First-principles data

monoclinic VO2(IO3) in Pc
functional: r2SCAN+D4
E_hull (compound itself excluded from the hull): 45 meV/atom

rhombohedral Mg7Sn9F48 in R-3
functional: DFT-HSE06
calculated band-gap energy: 4.03 eV

monoclinic MgZnMoO5 in C2/m
functional: DFT-r2SCAN
density: 3.94 g cm⁻³
E_hull (compound itself excluded from the hull): 69 meV/atom
cohesive energy E_c: 5.09 eV/atom

tetragonal Ca2BiBr in I4_1/amd
functional: DFT-r2SCAN
density: 4.71 g cm⁻³
E_hull (compound itself excluded from the hull): 29 meV/atom
cohesive energy E_c: 3.47 eV/atom